Simulation summary

cubic ZrB12 (Fm-3m) (cell and coordinates from the r²SCAN meta-GGA) was studied in r²SCAN + Boltzmann transport with a constant mean free path (remark: this method missed its lab check), where its ordinary R_H at 295 K (low-field limit, negative if electron-like) equals -2.30 ×10⁻¹⁰ m³/C. Within PBEsol + Boltzmann transport with a constant relaxation time, NaTl-type LiZn (cell and coordinates from the r²SCAN meta-GGA) (remark: the same calculation in r2SCAN missed its lab check on Hall coefficients for a constant mean free path) is found to have an ordinary R_H at 295 K (low-field limit, negative if electron-like) of 0.935 ×10⁻¹⁰ m³/C. orthorhombic TaCoSi (Pnma) (r2SCAN cell and atomic positions, with c > a > b) was studied in LAK + Boltzmann transport with a constant mean free path (remark: the same calculation in r2SCAN missed its lab check; the mean Hall coefficient's sign depends on the scattering that is assumed), where its 295 K ordinary Hall coeff. (low field, B along a, − for electrons, + for holes) equals -14.6 ×10⁻¹⁰ m³/C, its ordinary low-field Hall coefficient R_H for B ∥ b at 295 K (negative for electrons) equals 11.7 ×10⁻¹⁰ m³/C, its initial slope dρ_H/dB of the ordinary Hall resistivity at 295 K for B ∥ c (negative if electron-like) equals 8.86 ×10⁻¹⁰ m³/C and its directionally averaged low-field Hall coefficient R_0 at T = 295 K equals 1.99 ×10⁻¹⁰ m³/C. tetragonal LaAuBi2 (P4/nmm) (cell and coordinates from the r²SCAN meta-GGA) was studied in r²SCAN + SOC + Boltzmann transport with a constant mean free path (remark: the same calculation in r2SCAN missed its lab check; without dispersion, so weakly bound layers or chains may lie too far apart; may not be converged; so anisotropic that a polycrystal's value can lie far from the mean), where its 295 K ordinary Hall coeff. (low field, B along a, − for electrons, + for holes) equals -17.6 ×10⁻¹⁰ m³/C, its initial slope dρ_H/dB of the ordinary Hall resistivity at 295 K for B ∥ c (negative if electron-like) equals -12.4 ×10⁻¹⁰ m³/C and its directionally averaged low-field Hall coefficient R_0 at T = 295 K equals -15.9 ×10⁻¹⁰ m³/C. Within LAK + Boltzmann transport with a constant mean free path, tetragonal Nb3Ga2 (P4/mbm) (cell and coordinates from the r²SCAN meta-GGA) (remark: the same calculation in r2SCAN missed its lab check; so anisotropic that a polycrystal's value can lie far from the mean) is found to have a 295 K ordinary Hall coeff. (low field, B along a, − for electrons, + for holes) of 6.26 ×10⁻¹⁰ m³/C, an initial slope dρ_H/dB of the ordinary Hall resistivity at 295 K for B ∥ c (negative if electron-like) of -3.54 ×10⁻¹⁰ m³/C and a directionally averaged low-field Hall coefficient R_0 at T = 295 K of 2.99 ×10⁻¹⁰ m³/C. D022 NbGa3 was studied in PBEsol + Boltzmann transport with electron-phonon scattering (remark: the same calculation in r2SCAN missed its lab check on Hall coefficients for a constant mean free path), where its 295 K ordinary Hall coeff. (low field, B along a, − for electrons, + for holes) equals -16.5 ×10⁻¹⁰ m³/C, its initial slope dρ_H/dB of the ordinary Hall resistivity at 295 K for B ∥ c (negative if electron-like) equals 72.1 ×10⁻¹⁰ m³/C, its directionally averaged low-field Hall coefficient R_0 at T = 295 K equals 13.1 ×10⁻¹⁰ m³/C and its phonon-limited Hall mobility at 295 K from direction-averaged transport coefficients equals 55 cm² V⁻¹ s⁻¹. Within PBEsol + Boltzmann transport with a constant relaxation time, cubic ZrHg3 (Pm-3m) (cell and coordinates from the r²SCAN meta-GGA) (remark: the same calculation in r2SCAN missed its lab check on Hall coefficients for a constant mean free path; the lattice has imaginary phonons at 295 K in one or more functionals; the mean Hall coefficient's sign depends on the scattering that is assumed) is found to have an ordinary R_H at 295 K (low-field limit, negative if electron-like) of -2.46 ×10⁻¹⁰ m³/C. cubic Y3Ni6Al2 (Im-3m) (cell and coordinates from the r²SCAN meta-GGA) was studied in r²SCAN + SOC + Boltzmann transport with a constant mean free path (remark: the same calculation in r2SCAN missed its lab check; the mean Hall coefficient's sign depends on the scattering that is assumed), where its ordinary R_H at 295 K (low-field limit, negative if electron-like) equals 5.92 ×10⁻¹⁰ m³/C. Ni2B (I4/mcm) (r2SCAN structure) was studied in r²SCAN + Boltzmann transport with a constant relaxation time (remark: this method missed its lab check on Hall coefficients for a constant mean free path), where its 295 K ordinary Hall coeff. (low field, B along a, − for electrons, + for holes) equals 1.25 ×10⁻¹⁰ m³/C, its initial slope dρ_H/dB of the ordinary Hall resistivity at 295 K for B ∥ c (negative if electron-like) equals -0.710 ×10⁻¹⁰ m³/C and its directionally averaged low-field Hall coefficient R_0 at T = 295 K equals 0.597 ×10⁻¹⁰ m³/C. Within PBEsol + Boltzmann transport with a constant mean free path, LaNi4B (P6/mmm) (r2SCAN structure) (remark: the same calculation in r2SCAN missed its lab check; so anisotropic that a polycrystal's value can lie far from the mean) is found to have a 295 K ordinary Hall coeff. (low field, B along a, − for electrons, + for holes) of 1.72 ×10⁻¹⁰ m³/C, an initial slope dρ_H/dB of the ordinary Hall resistivity at 295 K for B ∥ c (negative if electron-like) of 5.86 ×10⁻¹⁰ m³/C and a directionally averaged low-field Hall coefficient R_0 at T = 295 K of 3.10 ×10⁻¹⁰ m³/C. rhombohedral SnP3 (R-3m) (cell and coordinates from the r²SCAN meta-GGA) was studied in LAK + Boltzmann transport with a constant relaxation time (remark: the same calculation in r2SCAN missed its lab check on Hall coefficients for a constant mean free path), where its 295 K ordinary Hall coeff. (low field, B along a, − for electrons, + for holes) equals -8.31 ×10⁻¹⁰ m³/C, its initial slope dρ_H/dB of the ordinary Hall resistivity at 295 K for B ∥ c (negative if electron-like) equals -5.52 ×10⁻¹⁰ m³/C and its directionally averaged low-field Hall coefficient R_0 at T = 295 K equals -7.38 ×10⁻¹⁰ m³/C. CaPtSi (P213) (r2SCAN structure) was studied in HSE06 + Boltzmann transport with a constant relaxation time (remark: the same calculation in r2SCAN missed its lab check on Hall coefficients for a constant mean free path), where its ordinary R_H at 295 K (low-field limit, negative if electron-like) equals 11.6 ×10⁻¹⁰ m³/C. orthorhombic YTe3 (Cmcm) (r2SCAN-optimized geometry with lattice parameters a < c < b) was studied in LAK + Boltzmann transport with a constant mean free path (remark: the same calculation in r2SCAN missed its lab check; without dispersion, so weakly bound layers or chains may lie too far apart; so anisotropic that a polycrystal's value can lie far from the mean; numerically unsure, as it hardly conducts in one direction), where its 295 K ordinary Hall coeff. (low field, B along a, − for electrons, + for holes) equals -2.85 ×10⁻¹⁰ m³/C, its ordinary low-field Hall coefficient R_H for B ∥ b at 295 K (negative for electrons) equals 0.021 ×10⁻¹⁰ m³/C, its initial slope dρ_H/dB of the ordinary Hall resistivity at 295 K for B ∥ c (negative if electron-like) equals -7.73 ×10⁻¹⁰ m³/C and its directionally averaged low-field Hall coefficient R_0 at T = 295 K equals -3.52 ×10⁻¹⁰ m³/C. Sr3Rh8B6 (Fmmm) (r2SCAN structure, axes a < b < c) was studied in r²SCAN + Boltzmann transport with a constant mean free path (remark: this method missed its lab check), where its 295 K ordinary Hall coeff. (low field, B along a, − for electrons, + for holes) equals 5.88 ×10⁻¹⁰ m³/C, its ordinary low-field Hall coefficient R_H for B ∥ b at 295 K (negative for electrons) equals 1.85 ×10⁻¹⁰ m³/C, its initial slope dρ_H/dB of the ordinary Hall resistivity at 295 K for B ∥ c (negative if electron-like) equals 4.31 ×10⁻¹⁰ m³/C and its directionally averaged low-field Hall coefficient R_0 at T = 295 K equals 4.01 ×10⁻¹⁰ m³/C. Within LAK + Boltzmann transport with a constant mean free path, ScRu3C (Pm-3m) (r2SCAN structure) (remark: the same calculation in r2SCAN missed its lab check) is found to have an ordinary R_H at 295 K (low-field limit, negative if electron-like) of 1.82 ×10⁻¹⁰ m³/C. orthorhombic Y3Ge4 (Cmcm) (r²SCAN geometry, a < b < c setting) was studied in HSE06 + Boltzmann transport with a constant relaxation time (remark: the same calculation in r2SCAN missed its lab check on Hall coefficients for a constant mean free path), where its 295 K ordinary Hall coeff. (low field, B along a, − for electrons, + for holes) equals 6.95 ×10⁻¹⁰ m³/C, its ordinary low-field Hall coefficient R_H for B ∥ b at 295 K (negative for electrons) equals 11.8 ×10⁻¹⁰ m³/C, its initial slope dρ_H/dB of the ordinary Hall resistivity at 295 K for B ∥ c (negative if electron-like) equals 10.1 ×10⁻¹⁰ m³/C and its directionally averaged low-field Hall coefficient R_0 at T = 295 K equals 9.61 ×10⁻¹⁰ m³/C. Within r²SCAN + Boltzmann transport with a constant relaxation time, α-NaHg (at the r2SCAN equilibrium geometry, lattice constants ordered c < a < b) (remark: this method missed its lab check on Hall coefficients for a constant mean free path; so anisotropic that a polycrystal's value can lie far from the mean) is found to have a 295 K ordinary Hall coeff. (low field, B along a, − for electrons, + for holes) of -2.08 ×10⁻¹⁰ m³/C, an ordinary low-field Hall coefficient R_H for B ∥ b at 295 K (negative for electrons) of -2.63 ×10⁻¹⁰ m³/C, an initial slope dρ_H/dB of the ordinary Hall resistivity at 295 K for B ∥ c (negative if electron-like) of -2.21 ×10⁻¹⁰ m³/C and a directionally averaged low-field Hall coefficient R_0 at T = 295 K of -2.31 ×10⁻¹⁰ m³/C. monoclinic PdBi (P2_1/c) (r2SCAN-optimized geometry with lattice parameters a < c < b) was studied in r²SCAN + Boltzmann transport with a constant relaxation time (remark: this method missed its lab check on Hall coefficients for a constant mean free path), where its directionally averaged low-field Hall coefficient R_0 at T = 295 K equals 0.890 ×10⁻¹⁰ m³/C. Within PBEsol + Boltzmann transport with a constant relaxation time, tetragonal LuAu2 (I4/mmm) (cell and coordinates from the r²SCAN meta-GGA) (remark: the same calculation in r2SCAN missed its lab check on Hall coefficients for a constant mean free path) is found to have a 295 K ordinary Hall coeff. (low field, B along a, − for electrons, + for holes) of -3.60 ×10⁻¹⁰ m³/C, an initial slope dρ_H/dB of the ordinary Hall resistivity at 295 K for B ∥ c (negative if electron-like) of 0.992 ×10⁻¹⁰ m³/C and a directionally averaged low-field Hall coefficient R_0 at T = 295 K of -2.07 ×10⁻¹⁰ m³/C. Within r²SCAN + Boltzmann transport with a constant relaxation time, hexagonal Zr2NiAs2 (P6_3/mmc) (cell and coordinates from the r²SCAN meta-GGA) (remark: this method missed its lab check on Hall coefficients for a constant mean free path) is found to have a 295 K ordinary Hall coeff. (low field, B along a, − for electrons, + for holes) of -37.4 ×10⁻¹⁰ m³/C, an initial slope dρ_H/dB of the ordinary Hall resistivity at 295 K for B ∥ c (negative if electron-like) of -29.5 ×10⁻¹⁰ m³/C and a directionally averaged low-field Hall coefficient R_0 at T = 295 K of -34.7 ×10⁻¹⁰ m³/C. Within LAK + Boltzmann transport with a constant relaxation time, cubic In3S4 (Fd-3m) (cell and coordinates from the r²SCAN meta-GGA) (remark: the same calculation in r2SCAN missed its lab check on Hall coefficients for a constant mean free path) is found to have an ordinary R_H at 295 K (low-field limit, negative if electron-like) of -8.71 ×10⁻¹⁰ m³/C. Within LAK + Boltzmann transport with a constant mean free path, hexagonal YPd2Al (P6_3/mmc) (cell and coordinates from the r²SCAN meta-GGA) (remark: the same calculation in r2SCAN missed its lab check; the mean Hall coefficient's sign depends on the scattering that is assumed) is found to have a 295 K ordinary Hall coeff. (low field, B along a, − for electrons, + for holes) of -0.762 ×10⁻¹⁰ m³/C, an initial slope dρ_H/dB of the ordinary Hall resistivity at 295 K for B ∥ c (negative if electron-like) of -0.122 ×10⁻¹⁰ m³/C and a directionally averaged low-field Hall coefficient R_0 at T = 295 K of -0.549 ×10⁻¹⁰ m³/C. orthorhombic YNiGe3 (Cmmm) (r2SCAN-optimized geometry with lattice parameters a < c < b) was studied in LAK + Boltzmann transport with a constant relaxation time (remark: the same calculation in r2SCAN missed its lab check on Hall coefficients for a constant mean free path; a component's sign depends on the scattering that is assumed; so anisotropic that a polycrystal's value can lie far from the mean), where its 295 K ordinary Hall coeff. (low field, B along a, − for electrons, + for holes) equals 1.38 ×10⁻¹⁰ m³/C, its ordinary low-field Hall coefficient R_H for B ∥ b at 295 K (negative for electrons) equals 2.72 ×10⁻¹⁰ m³/C, its initial slope dρ_H/dB of the ordinary Hall resistivity at 295 K for B ∥ c (negative if electron-like) equals 0.720 ×10⁻¹⁰ m³/C and its directionally averaged low-field Hall coefficient R_0 at T = 295 K equals 1.61 ×10⁻¹⁰ m³/C. Within r²SCAN + SOC + Boltzmann transport with a constant relaxation time, delta-ZrH2 (cell and coordinates from the r²SCAN meta-GGA) (remark: the same calculation in r2SCAN missed its lab check on Hall coefficients for a constant mean free path; the lattice has imaginary phonons at 295 K in one or more functionals) is found to have an ordinary R_H at 295 K (low-field limit, negative if electron-like) of -1.36 ×10⁻¹⁰ m³/C. Within PBEsol + Boltzmann transport with a constant mean free path, anti-CdI2-type Ti2O (cell and coordinates from the r²SCAN meta-GGA) (remark: the same calculation in r2SCAN missed its lab check; a component's sign depends on the scattering that is assumed) is found to have a 295 K ordinary Hall coeff. (low field, B along a, − for electrons, + for holes) of -4.06 ×10⁻¹⁰ m³/C, an initial slope dρ_H/dB of the ordinary Hall resistivity at 295 K for B ∥ c (negative if electron-like) of -0.009 ×10⁻¹⁰ m³/C and a directionally averaged low-field Hall coefficient R_0 at T = 295 K of -2.71 ×10⁻¹⁰ m³/C. orthorhombic NbNiGe (Pnma) (r2SCAN cell and atomic positions, with c > a > b) was studied in LAK + Boltzmann transport with a constant mean free path (remark: the same calculation in r2SCAN missed its lab check; so anisotropic that a polycrystal's value can lie far from the mean), where its 295 K ordinary Hall coeff. (low field, B along a, − for electrons, + for holes) equals -1.59 ×10⁻¹⁰ m³/C, its ordinary low-field Hall coefficient R_H for B ∥ b at 295 K (negative for electrons) equals 1.40 ×10⁻¹⁰ m³/C, its initial slope dρ_H/dB of the ordinary Hall resistivity at 295 K for B ∥ c (negative if electron-like) equals -2.11 ×10⁻¹⁰ m³/C and its directionally averaged low-field Hall coefficient R_0 at T = 295 K equals -0.769 ×10⁻¹⁰ m³/C. Within r²SCAN + Boltzmann transport with a constant relaxation time, tetragonal BaOs2P2 (I4/mmm) (cell and coordinates from the r²SCAN meta-GGA) (remark: this method missed its lab check on Hall coefficients for a constant mean free path; so anisotropic that a polycrystal's value can lie far from the mean) is found to have a 295 K ordinary Hall coeff. (low field, B along a, − for electrons, + for holes) of 2.75 ×10⁻¹⁰ m³/C, an initial slope dρ_H/dB of the ordinary Hall resistivity at 295 K for B ∥ c (negative if electron-like) of -5.54 ×10⁻¹⁰ m³/C and a directionally averaged low-field Hall coefficient R_0 at T = 295 K of -0.009 ×10⁻¹⁰ m³/C. Within PBEsol + Boltzmann transport with a constant relaxation time, orthorhombic Ru5Si3 (Pbam) (at the r2SCAN equilibrium geometry, lattice constants ordered c < a < b) (remark: the same calculation in r2SCAN missed its lab check on Hall coefficients for a constant mean free path; the mean Hall coefficient's sign depends on the scattering that is assumed; so anisotropic that a polycrystal's value can lie far from the mean) is found to have a 295 K ordinary Hall coeff. (low field, B along a, − for electrons, + for holes) of -0.624 ×10⁻¹⁰ m³/C, an ordinary low-field Hall coefficient R_H for B ∥ b at 295 K (negative for electrons) of 1.19 ×10⁻¹⁰ m³/C, an initial slope dρ_H/dB of the ordinary Hall resistivity at 295 K for B ∥ c (negative if electron-like) of -0.823 ×10⁻¹⁰ m³/C and a directionally averaged low-field Hall coefficient R_0 at T = 295 K of -0.087 ×10⁻¹⁰ m³/C. CaRhSn2 (Cmcm) (r2SCAN structure, axes a < c < b) was studied in HSE06 + Boltzmann transport with a constant relaxation time (remark: the same calculation in r2SCAN missed its lab check on Hall coefficients for a constant mean free path; a component's sign depends on the scattering that is assumed), where its 295 K ordinary Hall coeff. (low field, B along a, − for electrons, + for holes) equals 2.87 ×10⁻¹⁰ m³/C, its ordinary low-field Hall coefficient R_H for B ∥ b at 295 K (negative for electrons) equals 5.35 ×10⁻¹⁰ m³/C, its initial slope dρ_H/dB of the ordinary Hall resistivity at 295 K for B ∥ c (negative if electron-like) equals 3.69 ×10⁻¹⁰ m³/C and its directionally averaged low-field Hall coefficient R_0 at T = 295 K equals 3.97 ×10⁻¹⁰ m³/C. orthorhombic Sc2Pt (Pnma) (r2SCAN cell and atomic positions, with c > a > b) was studied in r²SCAN + SOC + Boltzmann transport with a constant relaxation time (remark: the same calculation in r2SCAN missed its lab check on Hall coefficients for a constant mean free path; so anisotropic that a polycrystal's value can lie far from the mean), where its 295 K ordinary Hall coeff. (low field, B along a, − for electrons, + for holes) equals -3.11 ×10⁻¹⁰ m³/C, its ordinary low-field Hall coefficient R_H for B ∥ b at 295 K (negative for electrons) equals -1.52 ×10⁻¹⁰ m³/C, its initial slope dρ_H/dB of the ordinary Hall resistivity at 295 K for B ∥ c (negative if electron-like) equals 5.40 ×10⁻¹⁰ m³/C and its directionally averaged low-field Hall coefficient R_0 at T = 295 K equals 0.253 ×10⁻¹⁰ m³/C. A15 Mo3Al (Pm-3n) (cell and coordinates from the r²SCAN meta-GGA) was studied in LAK + Boltzmann transport with a constant relaxation time (remark: the same calculation in r2SCAN missed its lab check on Hall coefficients for a constant mean free path; the mean Hall coefficient's sign depends on the scattering that is assumed), where its ordinary R_H at 295 K (low-field limit, negative if electron-like) equals -0.346 ×10⁻¹⁰ m³/C. Within HSE06 + Boltzmann transport with a constant mean free path, NiAs-type LaI (cell and coordinates from the r²SCAN meta-GGA) (remark: the same calculation in r2SCAN missed its lab check; the structure isn't fully relaxed; without dispersion, so weakly bound layers or chains may lie too far apart; so anisotropic that a polycrystal's value can lie far from the mean) is found to have a 295 K ordinary Hall coeff. (low field, B along a, − for electrons, + for holes) of -5.23 ×10⁻¹⁰ m³/C, an initial slope dρ_H/dB of the ordinary Hall resistivity at 295 K for B ∥ c (negative if electron-like) of -22.4 ×10⁻¹⁰ m³/C and a directionally averaged low-field Hall coefficient R_0 at T = 295 K of -11.0 ×10⁻¹⁰ m³/C.